First-principles data

tetragonal VAg$_2$CsO$_4$ [I-42m] by r²SCAN shifted to the HSE06 gap => refractive index for 589 nm light polarised normal to the c axis 2.12, refractive index along the c axis at 589 nm 2.14
Cs2LiNp3O12 [R-3m] by r²SCAN shifted to the HSE06 gap => refractive index for 589 nm light polarised normal to the c axis 2.28, refractive index along the c axis at 589 nm 2.05